Q: What does DFT (PBE) give for an isolated sheet of Bi$_{2}$Se$_{2}$Te?
A: The E$_{vac}$ − E$_{CBM}$ is 4.86 eV.

Q: What does MACE-MPA-0 (machine-learned potential) give for In$_{2}$B$_{2}$N$_{3}$P (Cm, monoclinic) (remark: doubtful: it relaxed to a cell whose proportions differ from the given one's by over 8%)?
A: The E$_{form}$ is 0.00 eV per atom.